Computed values

formula  space group  functional  remark  result  observed
La6CuZn  P4/mmm  PBEsol  -  average volume per atom 29 Å³ per atom  -
CaVB4  P6/mmm  phonons alone in r2SCAN, at 300 K  -  r2SCAN electron mean free path at 300 K 6.3 nm  -
CdCl2  R-3m  r2SCAN, of the electrons alone, at long wavelengths  -  birefringence Δn 0.146; index of refraction (n) 1.810  refractive index = 1.85 (at 589 nm, middle principal value)
orthorhombic MgSiN2  Pna21  r2SCAN  -  conduction-band density of states effective mass 0.36 m_0; electron effective mass in the lightest direction 0.36 m_0; electron effective mass in the heaviest direction 0.38 m_0; energy separation to the next conduction band at the CBM 1.27 eV; hole DOS mass 3.14 m_0; minimum eigenvalue of the hole effective-mass tensor 0.95 m_0  -
cubic antiperovskite Ca3PbN  -  PBEsol  -  resistivity of a square wire of width 8 nm at 300 K 83.8 micro-ohm cm  -
K2LiBP2  Immm  r2SCAN+rVV10  -  volumetric mass density 1.73 g/cm^3; energy relative to competing phases 122 meV atom⁻¹; E_coh per atom 3.28 eV atom⁻¹  -
MgAlSbTe  Pmn21  an optimally tuned hybrid (PBE-based, with a spin-orbit correction)  -  calculated E_g^dir − E_g (optimally tuned hybrid) 0.00 eV  -
Na3VS4 (sodium tetrathiovanadate)  I-43m  r2SCAN  without LO-TO splitting  highest phonon wavenumber at q = 0 (without LO–TO splitting) 455 cm-1  -